1. beta-silicon nitride (P6_3/m), C–H complex (C(Si)–H(i)), most stable configuration of each charge state: DFT-r2SCAN (remark: not checked against measurements) transition level above valence band (+1/-1) 2.21 eV, pressure coefficient of the transition level's height above the valence band (+1/-1) 0 meV/GPa, pressure coefficient of the transition level's depth below the conduction band (+1/-1) 14 meV/GPa
2. LiNbO3-type lithium tantalate, substitutional C impurity at the Ta site (CTa): r2SCAN with HSE06 band edges (remark: the host's gap is unsure; the carriers probably lie mostly on the host's atoms; this method missed its lab check) transition level above valence band (+3/-1) 1.69 eV, transition level below conduction band (+3/-1) 3.75 eV
3. 4H-silicon carbide, F–vacancy complex (FC–VSi), most stable configuration of each charge state: DD-r2SCAN (remark: its two charges lie on unlike sites or axes; not checked against measurements) transition level above valence band (+1/0) 1.91 eV, pressure coefficient of the transition level's height above the valence band (+1/0) 4 meV/GPa, pressure coefficient of the transition level's depth below the conduction band (+1/0) -1 meV/GPa
4. H adatom on a freestanding 1T-phase SnSe2 monolayer: r2SCAN+rVV10 + SOC (remark: a shallow level, mostly set by the cell's size; depends on the cell's size; such values missed their lab check) transition level above valence band (+1/0) 0.75 eV, transition level below conduction band (+1/0) 0.33 eV, transition level relative to the vacuum level (+1/0) -5.55 eV
5. HfZrO4 (HZO) (P-1), C interstitial (C(i)), alloy with an ordered atomic arrangement: r2SCAN with HSE06 band edges (remark: a lower state may be missing; a charge may not be stable; the host's gap may be too narrow) transition level above valence band (+2/+1) 3.35 eV, transition level below conduction band (+2/+1) 2.03 eV, transition level above valence band (+1/0) 3.48 eV, transition level below conduction band (+1/0) 1.90 eV
6. cubic Y2O3 (Ia-3), interstitial H, in its lowest form at each charge: DFT-r2SCAN (remark: not checked against measurements) transition level above valence band (+1/-1) 2.66 eV, pressure coefficient of the transition level's height above the valence band (+1/-1) 3 meV/GPa, pressure coefficient of the transition level's depth below the conduction band (+1/-1) 24 meV/GPa
7. W_Se defect in freestanding single-layer 2H-WSe2 at +4% biaxial strain: r2SCAN+rVV10 (remark: such values missed their lab check) transition level above valence band (+2/+1) -0.64 eV, transition level below conduction band (+2/+1) 1.76 eV, transition level relative to the vacuum level (+2/+1) -6.04 eV, transition level above valence band (+1/0) 0.18 eV, transition level below conduction band (+1/0) 0.93 eV, transition level relative to the vacuum level (+1/0) -5.22 eV
8. an extra Al atom in amorphous Si2N2O, mean over cells' lowest sites: PBEsol on r2SCAN geometries (remark: not checked against measurements; a learned potential made the glass; charge or spin leaves the guest in some cells; the guest binds to a flaw of the glass in some cells; this method may prefer other sites) transition level above valence band (+1/0) 1.92 eV
9. MgO (Fm-3m), Ce on Mg's site: DD-RSH-CAM (remark: less sure for a partly filled d or f shell; the host's gap may be too wide; not checked against measurements) transition level above valence band (+2/+1) 4.35 eV, transition level below conduction band (+2/+1) 4.18 eV, transition level above valence band (+1/0) 8.13 eV, transition level below conduction band (+1/0) 0.40 eV
10. rutile magnesium fluoride, substitutional Ta impurity at the Mg site (TaMg): DD-RSH-CAM (remark: spin-orbit coupling matters here, and is left out; less sure for a partly filled d or f shell; the host's gap may be too wide) transition level above valence band (0/-1) 13.69 eV, transition level below conduction band (0/-1) 0.51 eV
11. monoclinic hafnium oxide, Mo interstitial (Mo(i)), net spin moment: 2 μB for charge +4, 1 μB for charge +3: DFT-HSE06 (remark: the spin is unsure; an unsure charge correction) transition level above valence band (+4/+3) 1.92 eV, transition level below conduction band (+4/+3) 3.80 eV
12. sapphire (alumina), substitutional Ta impurity at the Al site (TaAl): DFT-HSE06 (remark: spin-orbit coupling matters here, and is left out; less sure for a partly filled d or f shell; the host's gap may be too narrow) transition level above valence band (-1/-2) 7.72 eV, transition level below conduction band (-1/-2) 0.39 eV